When Au5Ge (R32) is calculated with GGA-PBEsol (remark: without LO-TO splitting), the highest zone-center phonon is 148 cm⁻¹.

When hexagonal Hf3PdCoPtAl3 (P-6) is calculated with BEEF-vdW, the volume is 17.0 Å³ per atom.